EuCuGa$_{2}$ (No. 63); DFT (r2SCAN); net magnetization 0.00 μ_B/atom